Simulation summary

We ran r2SCAN on Li₂YScPd₂Sn₂ (P4̄m2) and found that its minimum lithium–scandium bond distance d_min is 2.81 angstrom, its minimum lithium–tin bond distance d_min is 2.81 angstrom, its minimum palladium–tin bond distance d_min is 2.81 angstrom, its minimum scandium–palladium bond distance d_min is 2.81 angstrom and its minimum yttrium–palladium bond distance d_min is 2.92 angstrom.
We ran r2SCAN on Y2Pt3ZnAl4 (P-4m2) and found that its minimum platinum–aluminum bond distance d_min is 2.45 angstrom, its minimum zinc–aluminum bond distance d_min is 2.52 angstrom and its minimum yttrium–platinum bond distance d_min is 3.19 angstrom.
When La₂Tc₂Cl (P6₃/mmc) is calculated with r²SCAN+rVV10, the smallest technetium–technetium separation d_min is 2.46 angstrom, the minimum lanthanum–technetium bond distance d_min is 2.97 angstrom and the minimum lanthanum–chlorine bond distance d_min is 3.24 angstrom.
When Rb₂KInH₆ (Fm3̄m) is calculated with r2SCAN, the minimum indium–hydrogen bond distance d_min is 1.95 angstrom, the minimum potassium–hydrogen bond distance d_min is 2.53 angstrom and the minimum rubidium–hydrogen bond distance d_min is 3.19 angstrom.
We ran r2SCAN on Hf₃Zr₃Pt₄ (Pm) and found that its minimum hafnium–platinum bond distance d_min is 2.63 angstrom and its minimum zirconium–platinum bond distance d_min is 2.80 angstrom.
When BaTh₂P₃ (P6₃/mmc) is calculated with r²SCAN+rVV10, the minimum thorium–phosphorus bond distance d_min is 2.89 angstrom and the minimum barium–phosphorus bond distance d_min is 3.25 angstrom.
We ran r2SCAN on Cs₄Au₂Cl (Fdd2) and found that its minimum cesium–chlorine bond distance d_min is 3.49 angstrom and its minimum cesium–gold bond distance d_min is 3.59 angstrom.
When Sc₄SbSe₂S (P2/m) is calculated with r2SCAN, the minimum scandium–sulfur bond distance d_min is 2.64 angstrom, the minimum scandium–selenium bond distance d_min is 2.70 angstrom and the minimum scandium–antimony bond distance d_min is 2.82 angstrom.
When CoNi₉Ga₂ (P4/mmm) is calculated with r2SCAN, the minimum cobalt–nickel bond distance d_min is 2.46 angstrom, the smallest nickel–nickel separation d_min is 2.46 angstrom and the minimum nickel–gallium bond distance d_min is 2.49 angstrom.
We ran r2SCAN on Tm₅(BO₃)₂F₉ (C2/c) and found that its minimum boron–oxygen bond distance d_min is 1.36 angstrom and its minimum thulium–fluorine bond distance d_min is 2.16 angstrom.
When Mg₂RhGa₆ (P3̄m1) is calculated with r2SCAN, the minimum rhodium–gallium bond distance d_min is 2.58 angstrom and the minimum magnesium–gallium bond distance d_min is 2.96 angstrom.
When C₆H₁₄ClEuN₁₀O₇ (P1̄) is calculated with r²SCAN+rVV10, the minimum oxygen–hydrogen bond distance d_min is 0.97 angstrom, the minimum nitrogen–hydrogen bond distance d_min is 1.01 angstrom, the minimum carbon–hydrogen bond distance d_min is 1.09 angstrom, the minimum carbon–oxygen bond distance d_min is 1.25 angstrom, the smallest nitrogen–nitrogen separation d_min is 1.28 angstrom and the minimum carbon–nitrogen bond distance d_min is 1.33 angstrom.
We ran r2SCAN on LiGa2SbO6 (C2/c) and found that its minimum gallium–oxygen bond distance d_min is 1.80 angstrom, its minimum antimony–oxygen bond distance d_min is 1.94 angstrom and its minimum lithium–oxygen bond distance d_min is 2.08 angstrom.
When Ni₁₄GeSi (P4/mmm) is calculated with r2SCAN, the smallest nickel–nickel separation d_min is 2.45 angstrom, the minimum nickel–silicon bond distance d_min is 2.46 angstrom and the minimum nickel–germanium bond distance d_min is 2.48 angstrom.
When Ti4Pd4Zn (I4/mmm) is calculated with r2SCAN, the minimum titanium–palladium bond distance d_min is 2.75 angstrom and the minimum palladium–zinc bond distance d_min is 2.77 angstrom.
We ran r2SCAN on PbAmF₇ (P2₁) and found that its minimum lead–fluorine bond distance d_min is 2.07 angstrom and its minimum americium–fluorine bond distance d_min is 2.26 angstrom.
We ran r2SCAN on TaVRh6 (P4/mmm) and found that its smallest rhodium–rhodium separation d_min is 2.66 angstrom, its minimum vanadium–rhodium bond distance d_min is 2.68 angstrom and its minimum tantalum–rhodium bond distance d_min is 2.70 angstrom.
We ran r2SCAN on Fr2TlScF6 (Fm-3m) and found that its minimum scandium–fluorine bond distance d_min is 2.02 angstrom, its minimum thallium–fluorine bond distance d_min is 2.70 angstrom and its minimum francium–fluorine bond distance d_min is 3.35 angstrom.
We ran r2SCAN on Mg2TiZn3 (P4/mmm) and found that its minimum titanium–zinc bond distance d_min is 2.71 angstrom and its minimum magnesium–zinc bond distance d_min is 2.81 angstrom.
We ran r2SCAN on K₂Ir₃O₉ (I23) and found that its minimum iridium–oxygen bond distance d_min is 1.91 angstrom and its minimum potassium–oxygen bond distance d_min is 2.64 angstrom.
We ran r2SCAN on CmWN₃ (Ama2) and found that its minimum tungsten–nitrogen bond distance d_min is 1.80 angstrom and its dNN(Cm–N) is 2.34 angstrom.
We ran r2SCAN on Li₃SmBi₂ (P3̄m1) and found that its minimum lithium–bismuth bond distance d_min is 2.80 angstrom, its smallest lithium–lithium separation d_min is 2.90 angstrom and its minimum samarium–bismuth bond distance d_min is 3.27 angstrom.
When Ba₃GeS₅ (I4/mcm) is calculated with r²SCAN+rVV10, the minimum germanium–sulfur bond distance d_min is 2.19 angstrom and the minimum barium–sulfur bond distance d_min is 3.09 angstrom.
When Mg2HfPd3 (P4/mmm) is calculated with r2SCAN, the minimum magnesium–palladium bond distance d_min is 2.76 angstrom and the minimum hafnium–palladium bond distance d_min is 2.79 angstrom.
When Na₂CrNpO₆ (P2₁/c) is calculated with r2SCAN, the minimum chromium–oxygen bond distance d_min is 1.88 angstrom, the minimum neptunium–oxygen bond distance d_min is 2.01 angstrom and the minimum sodium–oxygen bond distance d_min is 2.36 angstrom.
When ZrFe4Ir (F-43m) is calculated with r2SCAN, the smallest iron–iron separation d_min is 2.43 angstrom, the minimum iron–iridium bond distance d_min is 2.86 angstrom and the minimum zirconium–iron bond distance d_min is 2.86 angstrom.
We ran r2SCAN on V₅CrGe₂ (P4̄m2) and found that its smallest vanadium–vanadium separation d_min is 2.33 angstrom, its minimum vanadium–chromium bond distance d_min is 2.35 angstrom and its minimum vanadium–germanium bond distance d_min is 2.63 angstrom.
When PbCo3(P2O7)2 (P21/c) is calculated with r²SCAN+U, the minimum phosphorus–oxygen bond distance d_min is 1.51 angstrom, the minimum cobalt–oxygen bond distance d_min is 2.08 angstrom and the minimum lead–oxygen bond distance d_min is 2.60 angstrom.
We ran r2SCAN on Na₂AgMgF₆ (P2₁/c) and found that its minimum magnesium–fluorine bond distance d_min is 1.95 angstrom, its minimum silver–fluorine bond distance d_min is 2.08 angstrom and its minimum sodium–fluorine bond distance d_min is 2.22 angstrom.
When RuRh2 (I4/mmm) is calculated with r2SCAN, the minimum ruthenium–rhodium bond distance d_min is 2.65 angstrom.
When RbKUS₄ (Cmcm) is calculated with r²SCAN+rVV10, the minimum uranium–sulfur bond distance d_min is 2.44 angstrom, the minimum potassium–sulfur bond distance d_min is 3.26 angstrom and the minimum rubidium–sulfur bond distance d_min is 3.26 angstrom.
When Nb₆VRu (I4/mmm) is calculated with r2SCAN, the minimum niobium–ruthenium bond distance d_min is 2.76 angstrom, the minimum niobium–vanadium bond distance d_min is 2.76 angstrom and the smallest niobium–niobium separation d_min is 2.80 angstrom.